At the PBEsol level, La2FeZnO6 (R-3) (at 10 GPa) shows a ΔV/V_0 of -4.901 %.